Calculated properties

- hydroxylated monoclinic HfO$_{2}$($\bar{1}$11) slab carrying 2.3 bridging and 2.3 terminal OH groups per square nanometer, band of the bend of OH bonded to Hf (one mode per cell) at the reacting site before the step (O)2HfCl2* + H2O → (O)2HfCl(OH)* + HCl (earlier: HfCl4 binds at O-H and loses Cl as HCl, then the grafted group loses Cl as HCl to another O-H), 1.3 nm² per periodic cell: r2SCAN+rVV10 (remark: such values missed their lab check in r2SCAN+rVV10) vibrational frequency in the harmonic approximation 664 cm-1, harmonic wavenumber with deuterium substituted for hydrogen 488 cm-1
- gaseous RhI3⁺, doublet, rearranged, cation of: rhodium triiodide: ωB97X-D3(BJ) (remark: a ground state's spin is unsure) mode 1 harmonic frequency (6 modes sorted low to high) 67 cm-1, mode 2 harmonic frequency (6 modes sorted low to high) 94 cm-1, mode 3 harmonic frequency (6 modes sorted low to high) 102 cm-1, mode 4 harmonic frequency (6 modes sorted low to high) 167 cm-1, mode 5 harmonic frequency (6 modes sorted low to high) 227 cm-1, mode 6 harmonic frequency (6 modes sorted low to high) 295 cm-1
- diamond cubic Si (space group Fd$\bar{3}$m), C$_{\mathrm{Si}}$-N$_{\mathrm{i}}$ associate, charge 0, C1 symmetry, local vibrational mode: the 2nd highest of 5: r2SCAN meta-GGA vibrational frequency in the harmonic approximation 761 cm-1, harmonic mode frequency ω (64-site supercell, Brillouin zone sampled at one point) 749 cm-1, harmonic vibrational frequency with the defect's ¹⁴N replaced by ¹⁵N 742 cm-1
- amorphous Si3N4 with 4.3 F and 4.3 NH per nm², band of the Si-F stretch of F bonded to Si (mixed with the Si-N stretch of NH bonded to two Si; motion of the slab's own bonds; the higher in wavenumber of 2 such; 2 modes per cell), 1.2 nm² per periodic cell: r2SCAN+rVV10 (remark: such values missed their lab check in r2SCAN+rVV10; one small patch, and a learned potential made the glass) intensity-weighted centroid of the harmonic frequencies 935 cm-1, harmonic wavenumber with deuterium substituted for hydrogen 904 cm-1
- α-quartz SiO$_{2}$, B$_{\mathrm{Si}}$-B$_{\mathrm{Si}}$ associate, charge -1, C1 symmetry, local vibrational mode: the 3rd highest of 3, shared by the defect's B and B, in a phonon gap: HSE06 at r2SCAN's lattice (remark: its lab check passed, but had no case like this; may lie within the host's longitudinal optical band) vibrational frequency in the harmonic approximation 918 cm-1
- hydroxyl-terminated α-Al$_{2}$O$_{3}$(0001) (15.3 μ-OH/nm²), gain peak (mostly the O-H stretch of hydrogen-bonded OH bonded to two Al and Hf) in the infrared difference spectrum (after less before, reacting groups only, field normal to the surface, 20 cm-1 line width) of the step O-H* + Hf(OMe)4 → O-Hf(OMe)3* + MeOH, 1.4 nm² per periodic cell: r2SCAN+rVV10 (remark: such values missed their lab check in r2SCAN+rVV10; the product may have lower forms) vibrational frequency in the harmonic approximation 3622 cm-1
- NH$_{2}$/NH$_{3}$-terminated GaN(0001) (3:1 ratio, all surface Ga atoms capped), band of the scissor of NH2 bonded to Ga (mixed with the antisymmetric deformation of NH3 bonded to Ga; the highest in wavenumber of 4 such; one mode per cell), 1.0 nm² per periodic cell: DFT (PBEsol) (remark: the slab has an unscreened polarization field) vibrational frequency in the harmonic approximation 1612 cm-1
- bixbyite In$_{2}$O$_{3}$ (space group Ia$\bar{3}$), Si$_{\mathrm{In}}$ center, charge +1, S6 symmetry, local vibrational mode: the 2nd highest of 3 found about its light atoms, in a phonon gap: r2SCAN meta-GGA (remark: its lab check passed, but had no case like this; further local modes may be missing; may lie within the host's longitudinal optical band) vibrational frequency in the harmonic approximation 271 cm-1, harmonic LVM frequency ω with ³⁰Si instead of ²⁸Si as the defect Si atom 270 cm-1